DFT results

formula; space group; system; theory; remark; result
alpha-Al2O3; R-3c; vacancy of O, charge +2, atom: Al with 5 O at 1.78 to 1.94 Å, 2.2 Å from the defect; HSE06 ΔSCF on r²SCAN geometries; such values missed their lab check, which had only other elements; ΔBE(Al 2p) vs. defect-free bulk 1.07 eV
B4 ZnO; -; aluminum–magnesium defect pair (Al_Zn–Mg_Zn), charge +1, atom: Al with 4 O at 1.79 Å, part of the defect; HSE06 ΔSCF on r²SCAN geometries; such values missed their lab check, which had only other elements; Al 2p core-level shift with respect to Al_Zn in the +1 charge state 0.01 eV
a-Al2O3/β-Ga2O3(-201); -; "Al atom (bonded to 5 O at 1.80 to 1.96 Å; 5.1 Å into the amorphous Al2O3 from the interface) in a stack"; PBEsol ΔSCF on HSE06 geometries; "atoms' shifts narrowly missed their lab check; one small model of the interface; the glass has partly ordered; the frozen core made Al's shifts 12% off in test molecules"; "ΔBE(Al 2p) vs. the amorphous Al2O3 interior mean 0.14 eV; Al 2p binding-energy shift in the initial-state approximation, referenced to the mean line inside the amorphous Al2O3 layer 0.17 eV; electronic relaxation contribution to the Al 2p BE shift from the average over interior aluminum atoms of the amorphous Al2O3 -0.03 eV"
rhombohedral LaAlO3; #167; lanthanum monovacancy, charge -3, atom: Al with 6 O at 1.86 to 1.94 Å, 3.2 Å from the defect; r²SCAN ΔSCF; such values missed their lab check, which had only other elements; "ΔBE(Al 2p) vs. defect-free bulk -0.30 eV; initial-state component of the aluminum 2p XPS chemical shift, referenced to the defect-free host -0.32 eV; screening contribution to the Al 2p binding-energy shift with respect to the pristine crystal 0.02 eV"
Al2O3 on Al0.25Ga0.75N(0001); -; "Al atom (bonded to 3 O at 1.78 to 1.88 Å and 1 N at 1.89 Å; 3.5 Å from the defect's centre; 0.9 Å into the amorphous Al2O3 from the interface at the N face (000-1) of Al0.25Ga0.75N) at an O vacancy (charge +2; 2.9 Å into the amorphous Al2O3 from the interface at the N face (000-1) of Al0.25Ga0.75N) in a stack"; HSE06 ΔSCF; "atoms' shifts narrowly missed their lab check; one small model of the interface; the glass has partly ordered; includes a wider rearrangement of the stack; atoms move off their sites; the frozen core made Al's shifts 12% off in test molecules"; ΔBE (Al 2p, same atom, with defect minus without) 1.58 eV
Al2O3 on the Ga-terminated GaAs(001) surface; -; "Al atom (bonded to 4 O at 1.74 to 1.82 Å; 6.5 Å into the amorphous Al2O3 from the interface) in a stack"; r²SCAN ΔSCF on HSE06 geometries; "atoms' shifts narrowly missed their lab check; one small model of the interface; the frozen core made Al's shifts 12% off in test molecules"; ΔBE(Al 2p) vs. the amorphous Al2O3 interior mean -0.05 eV
Al2O3/SiO2 bilayer on (001) silicon; -; "Al atom (bonded to 4 O at 1.74 to 1.79 Å; 4.3 Å into the amorphous Al2O3 from the SiO2/Al2O3 interface nearest the channel's upper face) in a stack"; HSE06 ΔSCF; "atoms' shifts narrowly missed their lab check; one small model of the interface; the frozen core made Al's shifts 12% off in test molecules"; ΔBE(Al 2p) vs. the amorphous Al2O3 interior mean -0.09 eV
Ti3AlC(001)/a-HfO2/Ti3AlC(001) MIM structure; -; "Al atom (bonded to 7 Ti at 2.64 to 2.84 Å, 1 Al at 2.83 Å and 1 Hf at 3.12 Å; bonded to the added Al; in the electrode's outer plane) at Al on Ti's site (in the electrode's outer plane) in a stack"; r²SCAN ΔSCF; "atoms' shifts narrowly missed their lab check; one small model of the interface; the stack's own moments are left out; the frozen core made Al's shifts 12% off in test molecules"; Al 2p binding energy shift with respect to the average peak position within the electrode without the defect -0.46 eV
amorphous ZrO2 on amorphous Al2O3; -; "Al atom (bonded to 6 O at 1.84 to 2.05 Å; 0.1 Å into the amorphous ZrO2 from the interface) in a stack"; PBEsol ΔSCF on HSE06 geometries; "atoms' shifts narrowly missed their lab check; one small model of the interface; the frozen core made Al's shifts 12% off in test molecules; includes this model's interface dipole"; "ΔBE(Al 2p) vs. the amorphous Al2O3 interior mean -0.40 eV; Al 2p binding-energy shift in the initial-state approximation, referenced to the mean line inside the amorphous Al2O3 layer -0.01 eV; electronic relaxation contribution to the Al 2p BE shift from the average over interior aluminum atoms of the amorphous Al2O3 -0.39 eV"
amorphous Al2O3 on an amorphous InGaZnO4 substrate; -; "Al atom (bonded to 1 F at 1.73 Å and 3 O at 1.74 to 1.75 Å; bonded to the added F; 3.7 Å into the amorphous Al2O3 from the interface) at an O vacancy with added F (charge +1; 2.3 Å into the amorphous Al2O3 from the interface) in a stack"; HSE06 ΔSCF; "atoms' shifts narrowly missed their lab check; one small model of the interface; the frozen core made Al's shifts 12% off in test molecules"; ΔBE (Al 2p, same atom, with defect minus without) 0.71 eV
cation-terminated In0.5Ga0.5As(001) capped with Al2O3; -; "Al atom (bonded to 5 O at 1.74 to 2.13 Å; 3.5 Å from the defect's centre; 5.2 Å into the amorphous Al2O3 from the interface) at an O vacancy (charge +2; 5.8 Å into the amorphous Al2O3 from the interface) in a stack"; r²SCAN ΔSCF on HSE06 geometries; "atoms' shifts narrowly missed their lab check; one small model of the interface; the alloy is an ordered stand-in; atoms move off their sites; the frozen core made Al's shifts 12% off in test molecules"; Al 2p BE shift (reference: mean peak position inside the amorphous Al2O3, defect absent) 0.49 eV
monoclinic HfO2; #14; aluminum–aluminum defect pair (Al_Hf–Al_Hf), charge 0, atom: Al with 6 O at 1.83 to 2.20 Å, part of the defect; PBEsol ΔSCF on r²SCAN geometries; such values missed their lab check, which had only other elements; Al 2p core-level shift with respect to Al_Hf in the -1 charge state -0.41 eV